First-principles data

We ran B2GP-PLYP-D3(BJ)//ωB97X-D3(BJ) on the gas-phase dissociation BH(AsH3) → BH + AsH3 (remark: not checked against measurements; a ground state's spin is unsure; a species has a lower, rearranged form; the neutral has a lower form) and found that its ΔE_diss(0 K) is 0.40 eV.

When a neutral Mo atom interacting with a neutral Cd atom in vacuum (lowest electronic state found, relative to the separate atoms) is calculated with scalar-relativistic Hartree-Fock (remark: not checked against measurements), the two-body interaction energy at 1.4 Å separation is 48.06 eV, the two-body interaction energy at 1.5 Å separation is 34.03 eV, the two-body interaction energy at 1.6 Å separation is 24.15 eV, the two-body interaction energy at 1.8 Å separation is 12.00 eV, the two-body interaction energy at 2 Å separation is 6.039 eV and the two-body interaction energy at 2.2 Å separation is 3.026 eV.

When a Ga atom (bonded to 5 O; to 4 O without the defect; 3.95 Å from the defect) at an O vacancy holding two H (charge +2; as one H on metal and a hydroxyl; the missing O was bonded to 1 In, 1 Ga and 2 Zn; nearest metals Ga at 1.8 Å, Zn at 2.1 Å, In at 2.5 Å, Zn at 2.9 Å and Zn at 3.5 Å) in a-In–Ga–Zn–O with cation ratio In:Ga:Zn = 4:2:3 is calculated with LAK on r2SCAN geometries (remark: such values missed their lab check; a learned potential made the glass), the NQCC C_Q for Ga-71 is -16.5 MHz.

When the reaction Si-N + HBr → Si-Br + H-N of one molecule with one Si-N bond in Si2N2O in non-crystalline form (at the bond with the lowest transition state found) is calculated with rev-vdW-DF2 on r2SCAN+rVV10 geometries (remark: barely checked against measurements; a learned potential made the glass; probably about 0.2 eV too low, to judge by coupled cluster on molecules; the molecule may have easier ways to react; the attacked bond doesn't fully break), the reaction barrier measured from the molecule's most stable state beside the bond is 0.20 eV.

When Co at an interstitial site (Co_i) in wurtzite gallium nitride (#186) (charge +2, spin 3/2, about C3v symmetry, nucleus: Ga with 4 N at 1.90 to 2.02 Å and 1 Co at 2.58 Å, 2.58 Å from the atom with the most spin, mean of 3 alike) is calculated with HSE, the net unpaired spin inside the atomic Voronoi polyhedron is -0.002 electrons, the s-projected spin magnetization within the atom's PAW sphere is -0.001 electrons, the integrated p spin density inside the atomic PAW sphere is -0.001 electrons and the Nd↑ − Nd↓ in the atom's PAW sphere is 0.002 electrons.

We ran PBEsol + Boltzmann transport with a constant relaxation time on SrAg2Ge2 (#139) (r2SCAN structure) (remark: the same calculation in r2SCAN missed its lab check on Hall coefficients for a constant mean free path; a component's sign depends on the scattering that is assumed) and found that its ordinary Hall coefficient for B ∥ a and ωcτ ≪ 1 at 295 K (RH < 0 for electrons) is -0.433 ×10⁻¹⁰ m³/C, its weak-field ordinary Hall constant at 295 K for a c-axis field (positive if hole-like) is -0.775 ×10⁻¹⁰ m³/C and its direction-averaged ordinary low-field Hall coefficient RH at 295 K (negative for electrons) is -0.547 ×10⁻¹⁰ m³/C.

We ran rev-vdW-DF2//r2SCAN+rVV10 on (1,3-cyclohexadiene)(p-cymene)ruthenium adsorbed on a full inhibitor layer of butanethiol (bound by BuSH → C4H9S* + ½ H2; 5.7 per nm²), less one molecule per cell, on bare Ru(0001) (1.57 nm² cell) (remark: not checked against measurements) and found that its molecular adsorption energy, E(surface + molecule) − E(surface) − E(molecule) is -0.72 eV.

We ran r²SCAN on an O atom (bonded to 1 Ga and 2 Zn; 3.24 Å from the defect) at an O vacancy (charge +2; the missing O was bonded to 1 In, 1 Ga and 1 Zn; nearest metals In at 2.4 Å, Zn at 2.5 Å, Ga at 3.0 Å, Ga at 3.4 Å and Zn at 3.8 Å) in amorphous InGaZnO4 of low density (4.75 g/cm³) (remark: such values missed their lab check; a learned potential made the glass; includes a lasting rearrangement of the glass) and found that its C_Q(¹⁷O) is 4.95 MHz and its asymmetry parameter of the nuclear quadrupole interaction is 0.16.